Relaxed structures from a DFT study of C on Si's site near the interface of nitrided SiO2 on the polar faces of 4H-SiC

They can include metastable forms and reference structures, such as a clean host or a free molecule. Learned potentials proposed many of the starting structures, and made any amorphous part.

A periodic cell (C84H3N13O62Si121, charge +2), relaxed in r2SCAN:
283
Lattice="11.0972 0 0 -0.4268 11.089 0 -0.4669 -0.38 26.8402" pbc="T T T"
C 7.997 0.697 0.507
C 2.041 2.055 0.703
C 6.347 6.507 0.744
C 3.286 7.268 0.667
C 0.22 7.93 0.659
C 10.139 2.927 0.784
N 5.011 1.368 0.92
C 1.223 5.046 0.861
N 8.385 8.777 0.88
N 5.411 9.562 0.858
N 2.459 10.243 0.934
N 10.552 10.962 0.886
N 7.1 3.599 0.961
N 4.198 4.272 0.973
N 9.253 5.816 1.006
Si 7.112 10.007 1.224
Si 1.585 0.323 1.338
Si 9.731 1.128 1.281
Si 6.69 1.891 1.325
Si 5.035 7.854 1.262
Si 2.001 8.555 1.317
Si 10.055 9.285 1.276
Si 4.147 10.754 1.347
Si 3.764 2.577 1.352
Si 0.772 3.318 1.411
Si 8.783 4.123 1.411
Si 5.846 4.765 1.421
Si 2.95 5.497 1.418
Si 8.059 7.071 1.396
Si -0.153 6.234 1.451
C 1.583 0.369 3.239
C 9.688 1.122 3.198
C 6.716 1.846 3.229
C 4.994 7.762 3.184
C 1.998 8.485 3.215
C 10.133 9.227 3.199
C 7.133 10.02 3.17
C 4.146 10.724 3.243
C 3.718 2.581 3.255
C 0.75 3.323 3.285
C 8.835 4.077 3.288
C 5.86 4.818 3.294
C 2.885 5.553 3.291
C -0.117 6.277 3.308
C 7.982 7.048 3.275
Si 6.701 8.293 3.848
Si 8.837 10.482 3.83
Si 6.279 0.134 3.866
Si 3.288 0.862 3.883
Si 0.3 1.597 3.871
Si 8.409 2.344 3.876
Si 5.429 3.08 3.888
Si 2.455 3.818 3.905
Si 10.549 4.55 3.91
Si 7.559 5.318 3.91
Si 4.585 6.053 3.895
Si 1.592 6.776 3.898
Si 9.693 7.529 3.896
Si 3.713 9.002 3.856
Si 0.722 9.736 3.862
C 8.836 10.467 5.744
C 6.276 0.127 5.774
C 3.29 0.861 5.783
C 0.3 1.594 5.77
C 8.413 2.338 5.775
C 5.434 3.081 5.783
C 2.448 3.822 5.793
C 10.549 4.557 5.795
C 7.558 5.312 5.796
C 4.581 6.052 5.787
C 1.587 6.78 5.793
C 9.688 7.526 5.787
C 6.693 8.272 5.762
C 3.71 8.993 5.767
C 0.727 9.724 5.766
Si 1.583 0.359 6.393
Si 9.691 1.096 6.387
Si 6.709 1.846 6.41
Si 3.73 2.587 6.406
Si 0.738 3.321 6.401
Si 8.836 4.069 6.4
Si 5.854 4.81 6.415
Si 2.878 5.549 6.41
Si -0.126 6.289 6.405
Si 7.979 7.035 6.411
Si 4.996 7.77 6.412
Si 2.009 8.499 6.418
Si 10.118 9.244 6.405
Si 7.129 9.985 6.399
Si 4.143 10.716 6.408
C 1.578 0.355 8.279
C 9.683 1.094 8.27
C 6.7 1.853 8.304
C 3.728 2.594 8.289
C 0.729 3.327 8.286
C 8.821 4.08 8.277
C 5.843 4.812 8.307
C 2.872 5.553 8.292
C -0.14 6.3 8.285
C 7.974 7.037 8.307
C 4.986 7.769 8.308
C 1.999 8.503 8.32
C 10.113 9.252 8.303
C 7.121 9.986 8.298
C 4.134 10.718 8.309
Si -0.121 -0.118 8.941
Si 7.983 0.616 8.939
Si 4.995 1.353 8.944
Si 2.032 2.067 8.893
Si 10.089 2.825 8.87
Si 7.128 3.581 8.94
Si 1.162 5.083 8.893
Si 9.264 5.793 8.936
Si 6.268 6.534 8.947
Si 8.408 8.76 8.944
Si 4.143 4.316 8.951
Si 3.285 7.268 8.961
Si 0.287 8.01 8.957
Si 5.417 9.482 8.952
Si 2.427 10.224 8.96
C 10.072 2.828 10.72
C -0.121 -0.104 10.847
C 7.976 0.626 10.836
C 4.981 1.359 10.838
C 2.035 2.059 10.756
C 7.127 3.591 10.834
C 1.152 5.102 10.754
C 9.258 5.794 10.837
C 6.262 6.539 10.842
C 8.403 8.774 10.837
C 4.136 4.321 10.858
C 3.268 7.264 10.866
C 0.265 8.012 10.864
C 5.403 9.477 10.852
C 2.412 10.223 10.87
Si 0.713 3.334 11.165
Si 1.574 0.39 11.525
Si 9.692 1.141 11.458
Si 6.685 1.871 11.46
Si 3.689 2.597 11.481
Si 8.849 4.062 11.457
Si 5.848 4.819 11.495
Si 2.828 5.536 11.504
Si -0.14 6.273 11.505
Si 7.973 7.045 11.452
Si 4.969 7.747 11.512
Si 1.966 8.492 11.504
Si 10.101 9.278 11.498
Si 7.105 9.996 11.476
Si 4.124 10.723 11.482
C 0.723 3.316 12.888
C 6.671 1.878 13.323
C 7.981 7.052 13.311
C 9.711 1.164 13.355
C 3.676 2.604 13.382
C 8.889 4.043 13.373
C 5.889 4.825 13.402
C 2.81 5.495 13.432
C -0.145 6.243 13.45
C 4.952 7.715 13.428
C 1.951 8.478 13.381
C 10.093 9.308 13.404
C 7.096 10.002 13.36
C 4.123 10.706 13.368
C 1.578 0.406 13.508
Si 0.341 1.834 13.925
Si 2.195 3.732 13.913
Si -0.388 4.378 13.931
Si 7.642 5.328 13.947
Si 6.239 0.157 13.977
Si 3.318 0.884 14.037
Si 8.388 2.356 13.959
Si 5.406 3.125 14.019
Si 9.652 7.58 13.986
Si 6.68 8.258 13.997
Si 3.663 8.978 13.955
Si 8.782 10.553 13.987
Si 4.531 5.956 14.08
Si 1.546 6.727 14.1
Si 0.695 9.734 14.104
C 0.723 3.293 15.214
H 6.688 8.249 15.476
O 8.369 2.194 15.593
O 7.915 5.455 15.556
O 3.458 8.939 15.573
O 8.527 10.75 15.618
N 6.284 0.409 15.709
O 3.624 0.968 15.654
O 4.519 5.665 15.71
N 9.461 7.775 15.689
N 5.359 3.103 15.77
N 0.707 9.41 15.841
N 1.61 6.783 15.861
Si 7.895 0.766 16.249
Si 5.045 1.463 16.325
H 0.709 3.267 16.302
Si 2.108 8.419 16.317
Si 8.962 6.308 16.458
O 10.34 5.425 16.653
Si 10.438 8.764 16.733
Si 5 4.496 16.766
Si 0.585 6.228 17.175
O 6.113 5.195 17.713
O -0.016 7.646 17.73
O 7.832 0.918 17.824
O 8.24 6.73 17.807
O 2.552 8.36 17.838
O 4.926 1.51 17.936
O 3.927 3.918 17.872
O 9.723 9.682 17.855
O 1.137 5.598 18.578
Si 6.876 6.331 18.574
O 5.997 7.685 18.733
O 0.325 0.636 18.788
Si 4.025 2.577 18.799
O 2.556 1.954 18.989
Si 10.01 10.506 19.217
Si 7.606 0.446 19.356
Si 2.417 8.784 19.381
O 2.049 10.359 19.384
O 6.047 10.354 19.41
Si 1.746 0.705 19.569
O 9.042 -0.093 19.793
Si 5.512 8.839 19.773
O 7.403 5.715 19.965
Si 0.641 6.257 20.021
O 3.915 8.732 19.977
O 10.117 5.904 20.123
O 1.355 7.755 20.081
O 7.354 1.809 20.226
O 4.667 2.785 20.259
O -0.413 9.822 20.56
O 8.755 3.579 20.769
Si 8.74 5.245 20.753
O 1.438 0.85 21.164
O 6.121 8.413 21.196
C 7.857 2.629 21.267
O 1.227 5.579 21.372
Si 5.278 2.541 21.732
O 6.756 3.269 21.827
Si 0.158 10.709 21.82
O 7.59 10.388 22.033
O 5.512 0.99 22.152
O 8.596 5.837 22.245
O 8.516 1.894 22.254
Si 6.648 9.168 22.501
O 10.46 0.191 22.687
Si 8.88 0.404 22.817
O 4.24 3.114 22.828
O 1.152 9.903 22.819
Si 1.369 5.705 22.968
O 7.49 8.089 23.313
Si 7.779 6.516 23.441
O 2.414 6.858 23.418
O 5.445 9.785 23.39
O 1.956 4.297 23.47
Si 5.302 0.197 23.551
O 6.395 5.701 23.661
O -0.007 6.054 23.74
O 3.722 0.136 23.787
Si 3.302 3.624 24.032
Si 2.01 10.327 24.13
O 8.524 0.099 24.396
O 4.604 7.322 24.75
O 6.07 0.925 24.811
O 4.22 4.689 24.841
Si 5.321 5.866 24.837
O 8.681 6.496 24.77
Si 3.001 7.499 24.768
O 2.526 9.016 24.905
O 1.54 0.123 25.136
O 2.72 2.499 25.053
Si 10.17 6.023 25.064
O -0.015 2.163 25.198
O 8.285 2.391 25.329
Si 7.577 0.903 25.444
O 10.02 4.461 25.488
Si 1.465 1.652 25.655
Si 9.76 2.9 25.8
O 2.52 6.681 26.114
O -0.27 7.145 26.102
O 6.179 5.874 26.21
H 0.805 4.669 26.611

A periodic cell (C84H3N13O62Si121, charge +3, net moment 1 μB), relaxed in r2SCAN:
283
Lattice="11.0972 0 0 -0.4268 11.089 0 -0.4669 -0.38 26.8402" pbc="T T T"
C 7.978 0.68 0.507
C 2.023 2.046 0.705
C 6.336 6.498 0.742
C 3.282 7.262 0.678
C 0.21 7.926 0.669
C 10.119 2.917 0.778
N 5.001 1.361 0.91
C 1.21 5.039 0.857
N 8.374 8.768 0.876
N 5.4 9.549 0.854
N 2.448 10.236 0.933
N 10.539 10.954 0.884
N 7.091 3.591 0.953
N 4.188 4.266 0.966
N 9.247 5.808 0.999
Si 7.099 9.989 1.231
Si 1.573 0.31 1.344
Si 9.722 1.117 1.284
Si 6.677 1.886 1.326
Si 3.753 2.571 1.349
Si 5.024 7.84 1.269
Si 1.993 8.541 1.316
Si 10.044 9.274 1.278
Si 4.136 10.744 1.346
Si 0.757 3.313 1.409
Si 8.773 4.119 1.413
Si 5.837 4.758 1.42
Si 2.939 5.492 1.418
Si 8.049 7.061 1.391
Si -0.161 6.23 1.455
C 1.575 0.363 3.24
C 9.678 1.116 3.197
C 6.708 1.84 3.226
C 4.989 7.756 3.187
C 1.992 8.479 3.216
C 10.125 9.222 3.198
C 7.126 10.014 3.17
C 4.14 10.719 3.24
C 3.71 2.575 3.251
C 0.74 3.318 3.281
C 8.828 4.072 3.286
C 5.853 4.812 3.292
C 2.878 5.547 3.289
C -0.123 6.272 3.31
C 7.975 7.042 3.271
Si 6.695 8.286 3.849
Si 8.831 10.475 3.831
Si 6.272 0.129 3.865
Si 3.282 0.857 3.881
Si 0.292 1.591 3.871
Si 8.401 2.34 3.875
Si 5.422 3.075 3.886
Si 2.447 3.813 3.902
Si 10.541 4.546 3.911
Si 7.552 5.314 3.909
Si 4.578 6.048 3.895
Si 1.586 6.772 3.899
Si 9.686 7.525 3.896
Si 3.706 8.996 3.855
Si 0.716 9.729 3.863
C 8.834 10.466 5.743
C 6.274 0.125 5.772
C 3.288 0.859 5.78
C 0.297 1.593 5.768
C 8.41 2.337 5.773
C 5.431 3.079 5.78
C 2.445 3.82 5.79
C 10.546 4.555 5.794
C 7.556 5.311 5.795
C 4.579 6.049 5.787
C 1.585 6.777 5.793
C 9.686 7.524 5.786
C 6.692 8.27 5.762
C 3.709 8.991 5.766
C 0.725 9.722 5.765
Si 1.582 0.356 6.392
Si 9.69 1.094 6.386
Si 6.708 1.844 6.409
Si 3.729 2.585 6.404
Si 0.737 3.319 6.401
Si 8.835 4.067 6.4
Si 5.854 4.807 6.415
Si 2.878 5.547 6.409
Si -0.127 6.287 6.406
Si 7.979 7.033 6.412
Si 4.996 7.767 6.412
Si 2.009 8.497 6.418
Si 10.117 9.242 6.405
Si 7.129 9.982 6.399
Si 4.143 10.713 6.406
C 1.579 0.357 8.276
C 9.685 1.097 8.269
C 6.703 1.855 8.302
C 3.73 2.597 8.287
C 0.731 3.33 8.285
C 8.823 4.082 8.277
C 5.845 4.814 8.306
C 2.874 5.555 8.291
C -0.138 6.302 8.286
C 7.977 7.038 8.308
C 4.988 7.771 8.307
C 2.001 8.505 8.319
C 10.115 9.254 8.302
C 7.123 9.988 8.297
C 4.136 10.72 8.306
Si -0.118 -0.115 8.939
Si 7.986 0.618 8.938
Si 4.998 1.356 8.942
Si 2.035 2.069 8.89
Si 10.093 2.826 8.87
Si 7.132 3.582 8.939
Si 1.166 5.086 8.894
Si 9.268 5.794 8.938
Si 6.273 6.536 8.947
Si 8.412 8.762 8.944
Si 4.146 4.318 8.951
Si 3.288 7.269 8.961
Si 0.291 8.012 8.957
Si 5.421 9.484 8.95
Si 2.43 10.226 8.958
C 10.079 2.833 10.72
C -0.116 -0.097 10.844
C 7.983 0.631 10.836
C 4.988 1.366 10.835
C 2.041 2.066 10.751
C 7.134 3.595 10.833
C 1.161 5.109 10.756
C 9.267 5.8 10.839
C 6.27 6.544 10.842
C 8.408 8.779 10.837
C 4.142 4.328 10.859
C 3.275 7.27 10.867
C 0.272 8.018 10.865
C 5.41 9.483 10.85
C 2.418 10.229 10.867
Si 0.721 3.34 11.164
Si 1.58 0.398 11.517
Si 9.699 1.147 11.458
Si 6.692 1.876 11.458
Si 3.695 2.604 11.475
Si 8.857 4.067 11.455
Si 5.857 4.825 11.493
Si 2.837 5.544 11.508
Si -0.13 6.28 11.508
Si 7.981 7.051 11.452
Si 4.978 7.754 11.508
Si 1.974 8.499 11.502
Si 10.107 9.286 11.494
Si 7.111 10.002 11.475
Si 4.132 10.731 11.476
C 0.733 3.328 12.887
C 6.681 1.884 13.325
C 7.995 7.061 13.313
C 9.719 1.173 13.358
C 3.684 2.612 13.377
C 8.901 4.049 13.37
C 5.904 4.833 13.402
C 2.825 5.506 13.446
C 4.965 7.726 13.424
C 1.963 8.49 13.381
C 10.103 9.32 13.4
C 7.105 10.011 13.362
C 4.134 10.718 13.362
C 1.586 0.42 13.496
C -0.129 6.255 13.459
Si 0.351 1.844 13.922
Si 2.206 3.741 13.913
Si -0.376 4.387 13.927
Si 7.662 5.335 13.943
Si 3.677 8.992 13.944
Si 6.248 0.163 13.975
Si 3.324 0.891 14.024
Si 8.398 2.366 13.958
Si 5.413 3.13 14.002
Si 9.669 7.592 13.978
Si 6.692 8.265 13.995
Si 8.791 10.562 13.983
Si 4.553 5.971 14.076
Si 1.565 6.744 14.11
Si 0.708 9.753 14.086
C 0.731 3.302 15.215
H 6.701 8.254 15.475
O 3.621 0.97 15.648
O 8.373 2.206 15.601
O 7.967 5.456 15.552
O 3.483 8.971 15.563
O 8.532 10.759 15.622
N 6.289 0.416 15.721
O 4.58 5.699 15.715
N 9.495 7.791 15.687
N 5.358 3.101 15.755
N 0.724 9.455 15.829
N 1.644 6.827 15.882
Si 7.902 0.776 16.239
Si 5.037 1.469 16.312
H 0.714 3.278 16.303
Si 2.13 8.475 16.312
Si 9.005 6.321 16.446
Si 5.024 4.496 16.734
O 10.387 5.464 16.702
Si -0.634 8.801 16.712
Si 0.623 6.291 17.201
O 6.184 5.085 17.712
O 0.037 7.725 17.735
O 7.856 0.915 17.84
O 3.914 3.97 17.835
O 8.253 6.742 17.784
O 2.592 8.49 17.835
O 9.726 9.711 17.842
O 4.892 1.538 17.931
Si 6.907 6.269 18.524
O 1.158 5.715 18.638
O 5.949 7.564 18.688
O 0.37 0.635 18.786
Si 3.997 2.637 18.754
O 2.525 2.061 19.028
Si 10.076 10.493 19.207
Si 7.669 0.272 19.291
O 6.149 10.193 19.343
Si 2.518 8.91 19.375
O 2.18 10.488 19.429
Si 1.77 0.773 19.592
O 9.107 -0.112 19.828
Si 5.566 8.712 19.753
O 7.471 5.755 19.955
Si 0.712 6.48 20.039
O 3.991 8.775 19.997
O 1.497 7.905 20.131
O 4.675 2.862 20.214
O 10.167 6.521 20.156
O 7.267 1.559 20.321
O -0.339 9.814 20.544
O 9.201 4.049 20.556
Si 8.902 5.67 20.718
O 1.425 0.885 21.188
O 6.204 8.272 21.165
O 1.164 5.664 21.369
C 7.5 2.042 21.488
Si 5.064 2.495 21.714
Si 0.217 10.687 21.816
O 6.703 2.971 21.902
O 5.28 0.934 22.085
O 7.579 10.242 22.085
O 8.592 6.11 22.229
O 8.427 1.657 22.275
Si 6.551 9.06 22.512
O 10.483 0.103 22.695
O 4.103 3.13 22.796
O 1.206 9.896 22.82
Si 8.922 0.153 22.922
Si 1.303 5.745 22.97
O 5.278 9.735 23.23
O 2.36 6.876 23.426
Si 5.221 0.15 23.52
O 1.868 4.322 23.466
Si 7.731 6.529 23.511
O 7.283 8.073 23.507
O 6.403 5.603 23.665
O -0.077 6.072 23.736
O 3.684 0.161 23.915
Si 3.197 3.64 24.044
Si 1.988 10.305 24.187
O 8.568 -0.05 24.484
O 6.135 0.844 24.687
O 4.593 7.281 24.671
O 4.181 4.659 24.816
Si 5.298 5.824 24.823
O 8.645 6.481 24.818
Si 2.993 7.478 24.773
O 2.529 8.997 24.938
O 2.647 2.491 25.037
Si 10.141 6.009 25.09
O 1.472 0.089 25.153
O -0.054 2.129 25.186
O 8.29 2.308 25.28
Si 7.583 0.83 25.461
O 9.986 4.432 25.462
Si 1.418 1.626 25.67
Si 9.735 2.874 25.799
O 2.54 6.653 26.113
O -0.278 7.123 26.108
O 6.138 5.854 26.199
H 0.793 4.665 26.607

A periodic cell (C84H3N13O62Si121), relaxed in r2SCAN:
283
Lattice="11.0972 0 0 -0.4268 11.089 0 -0.4669 -0.38 26.8402" pbc="T T T"
C 8.013 0.677 0.607
C 2.07 2.039 0.706
C 3.315 7.285 0.671
C 0.202 7.926 0.66
C 10.152 2.917 0.779
C 1.228 5.046 0.843
C 6.357 6.505 0.803
N 5.03 1.364 0.938
N 8.387 8.77 0.903
N 5.428 9.552 0.88
N 2.471 10.232 0.933
N 10.57 10.957 0.909
N 7.115 3.594 0.972
N 4.216 4.269 0.987
N 9.259 5.813 1.004
Si 9.752 1.118 1.326
Si 5.044 7.846 1.294
Si 2.009 8.535 1.303
Si 10.06 9.277 1.293
Si 7.123 9.996 1.279
Si 1.604 0.31 1.358
Si 6.706 1.884 1.356
Si 3.786 2.572 1.372
Si 0.788 3.313 1.403
Si 8.798 4.119 1.417
Si 2.964 5.506 1.406
Si 8.065 7.066 1.428
Si 4.16 10.746 1.357
Si 5.862 4.76 1.456
Si -0.148 6.235 1.452
C 9.704 1.126 3.228
C 5.006 7.765 3.209
C 2.001 8.487 3.215
C 10.139 9.23 3.213
C 7.142 10.015 3.206
C 1.597 0.371 3.252
C 6.724 1.85 3.254
C 3.73 2.583 3.269
C 0.763 3.325 3.28
C 8.848 4.077 3.293
C 5.871 4.815 3.318
C 2.895 5.559 3.283
C -0.106 6.279 3.309
C 7.997 7.048 3.297
C 4.155 10.724 3.252
Si 6.288 0.133 3.883
Si 3.302 0.862 3.894
Si 0.318 1.599 3.885
Si 8.422 2.345 3.892
Si 5.441 3.079 3.909
Si 2.467 3.823 3.906
Si 10.563 4.552 3.913
Si 7.574 5.317 3.926
Si 4.594 6.054 3.905
Si 1.603 6.78 3.898
Si 9.706 7.531 3.908
Si 6.711 8.289 3.872
Si 3.718 8.999 3.861
Si 0.736 9.731 3.868
Si 8.852 10.479 3.852
C 6.283 0.135 5.788
C 3.299 0.871 5.792
C 0.312 1.607 5.781
C 8.421 2.349 5.789
C 5.44 3.09 5.799
C 2.455 3.834 5.796
C 10.558 4.567 5.799
C 7.567 5.321 5.809
C 4.586 6.061 5.797
C 1.595 6.79 5.795
C 9.698 7.535 5.797
C 6.702 8.278 5.781
C 3.716 9.002 5.775
C 0.736 9.734 5.773
C 8.845 10.477 5.762
Si 1.59 0.369 6.398
Si 9.699 1.109 6.394
Si 6.714 1.858 6.418
Si 3.733 2.6 6.412
Si 0.744 3.335 6.407
Si 8.843 4.082 6.407
Si 5.859 4.823 6.422
Si 2.881 5.563 6.414
Si -0.119 6.302 6.408
Si 7.987 7.048 6.42
Si 4.999 7.783 6.418
Si 2.014 8.512 6.42
Si 10.126 9.257 6.411
Si 7.135 9.997 6.408
Si 4.147 10.727 6.413
C 1.587 0.369 8.284
C 9.693 1.11 8.278
C 6.708 1.867 8.312
C 3.733 2.609 8.295
C 0.739 3.343 8.293
C 8.831 4.095 8.283
C 5.849 4.828 8.315
C 2.878 5.569 8.299
C -0.13 6.314 8.29
C 7.983 7.05 8.317
C 4.992 7.783 8.316
C 2.007 8.516 8.325
C 10.122 9.265 8.31
C 7.129 9.999 8.307
C 4.141 10.731 8.316
Si -0.114 -0.1 8.936
Si 7.988 0.635 8.935
Si 4.997 1.372 8.941
Si 2.034 2.085 8.891
Si 10.096 2.845 8.868
Si 7.132 3.6 8.936
Si 4.144 4.334 8.949
Si 1.165 5.102 8.894
Si 9.27 5.813 8.933
Si 6.272 6.555 8.947
Si 8.414 8.779 8.943
Si 5.421 9.502 8.95
Si 3.287 7.287 8.961
Si 0.293 8.028 8.954
Si 2.431 10.241 8.958
C 10.083 2.85 10.721
C -0.113 -0.086 10.846
C 7.984 0.646 10.836
C 4.987 1.377 10.841
C 2.038 2.08 10.757
C 7.134 3.611 10.834
C 1.16 5.12 10.761
C 9.267 5.817 10.84
C 6.269 6.56 10.848
C 8.41 8.792 10.841
C 4.14 4.342 10.863
C 3.273 7.285 10.876
C 0.276 8.03 10.869
C 5.41 9.498 10.855
C 2.42 10.241 10.877
Si 0.728 3.348 11.16
Si 9.706 1.157 11.436
Si 6.694 1.886 11.442
Si 8.861 4.082 11.437
Si 7.984 7.063 11.445
Si 1.584 0.406 11.51
Si 3.698 2.613 11.467
Si 5.858 4.836 11.48
Si 2.837 5.556 11.499
Si -0.128 6.292 11.499
Si 4.978 7.769 11.503
Si 1.976 8.511 11.504
Si 10.113 9.293 11.483
Si 7.115 10.014 11.461
Si 4.136 10.739 11.473
C 0.725 3.349 12.887
C 9.719 1.191 13.335
C 6.675 1.903 13.315
C 7.986 7.078 13.315
C 3.679 2.629 13.38
C 8.892 4.078 13.358
C 5.891 4.852 13.396
C 2.812 5.525 13.445
C 4.954 7.747 13.433
C 1.95 8.509 13.398
C 10.1 9.329 13.399
C 7.102 10.029 13.355
C 4.129 10.729 13.371
C 1.58 0.434 13.511
C -0.142 6.276 13.464
Si 0.348 1.86 13.91
Si 8.401 2.387 13.908
Si 2.203 3.756 13.903
Si -0.384 4.404 13.912
Si 7.645 5.35 13.928
Si 8.799 10.575 13.946
Si 6.248 0.181 13.957
Si 3.323 0.907 14.015
Si 5.413 3.15 13.99
Si 9.659 7.607 13.981
Si 6.686 8.285 13.985
Si 3.664 9.005 13.958
Si 4.541 5.988 14.059
Si 1.553 6.758 14.103
Si 0.693 9.767 14.101
C 0.722 3.321 15.209
O 8.394 2.239 15.549
H 6.697 8.281 15.466
O 3.634 0.988 15.642
O 7.908 5.472 15.552
O 3.445 8.977 15.585
O 8.566 10.77 15.589
N 6.309 0.445 15.711
O 4.549 5.719 15.706
N 9.46 7.811 15.7
N 5.367 3.132 15.757
N 1.601 6.834 15.888
N 0.678 9.463 15.864
Si 7.941 0.804 16.169
Si 5.049 1.495 16.296
H 0.706 3.295 16.299
Si 2.087 8.481 16.331
Si 8.943 6.344 16.441
Si 4.964 4.516 16.73
O 10.316 5.47 16.706
Si 10.409 8.815 16.76
Si 0.569 6.285 17.182
O 8.01 0.967 17.75
O 3.807 3.952 17.769
O 6.052 5.163 17.774
O 8.171 6.76 17.774
O -0.025 7.699 17.758
O 4.861 1.572 17.911
O 2.53 8.484 17.865
O 9.658 9.672 17.935
Si 6.781 6.411 18.506
O 1.12 5.657 18.598
O 5.84 7.73 18.558
Si 3.863 2.611 18.691
O 0.151 0.659 18.857
O 2.403 1.965 18.896
O 5.892 10.468 19.052
Si 7.548 0.417 19.171
Si 9.883 10.498 19.319
Si 2.404 8.881 19.416
O 1.962 10.437 19.467
Si 1.598 0.763 19.596
Si 5.491 8.954 19.586
O 8.844 -0.181 19.882
O 7.205 1.853 19.974
O 7.33 5.949 19.974
Si 0.64 6.335 20.027
O 3.928 8.835 19.996
O 10.075 6.016 20.097
O 1.364 7.82 20.111
O 4.452 2.886 20.168
O 8.499 3.658 20.253
C 7.454 2.962 20.561
Si 8.686 5.37 20.627
O -0.488 9.897 20.664
O 6.501 8.749 20.793
O 1.275 0.993 21.177
O 6.607 3.39 21.421
O 1.161 5.611 21.371
Si 5.079 2.553 21.609
Si 0.542 -0.284 21.925
O 5.414 1.046 21.907
O 8.576 5.379 22.219
Si 6.785 8.784 22.37
O 8.292 9.293 22.664
O 10.379 0.207 22.817
O 7.603 0.551 22.756
O 4.245 3.219 22.788
O 6.782 7.248 22.791
O 1.29 10.077 22.773
Si 1.346 5.698 22.979
O 5.621 9.632 23.088
Si 8.882 -0.286 23.252
Si 5.819 0.167 23.299
O 1.932 4.266 23.42
Si 7.66 6.06 23.375
O 2.409 6.827 23.406
O 4.11 0.075 23.651
O -0.033 6.013 23.743
O 6.487 5.082 23.912
Si 3.271 3.614 24.027
Si 2.338 10.406 24.019
O 8.646 6.538 24.554
O 4.696 7.136 24.596
Si 3.112 7.474 24.712
O 6.226 0.67 24.849
O 2.746 9.02 24.75
O 4.135 4.62 24.932
Si 5.343 5.674 24.9
O 8.319 10.714 24.893
O 2.75 2.474 25.021
Si 10.09 6.002 25.038
O 1.808 0.12 25.079
O 0.066 2.14 25.214
O 8.412 2.149 25.254
O 9.894 4.414 25.413
Si 7.687 0.683 25.556
Si 1.543 1.598 25.659
Si 9.79 2.825 25.781
O 2.581 6.754 26.084
O -0.375 7.102 26.091
O 6.172 5.833 26.267
H 0.795 4.678 26.591
